crystal  space group  case  theory  result
trigonal O7 Rb1 Tl3 V2  P-3m1  N_O center  r²SCAN, against HSE06's band edges  defect's deepest level, from the nearer band edge 0.75 eV; dopant acceptor level above the valence-band top 0.75 eV
monoclinic Ge1 In2 Te6  C2/c  H_i center  r²SCAN+rVV10, against HSE06's band edges  defect's deepest level, from the nearer band edge 0.48 eV; defect's donor level, below the conduction-band bottom 0.77 eV; defect's acceptor level, above the valence-band top 0.48 eV; formation energy of interstitial H⁺ at the valence-band top 0.51 eV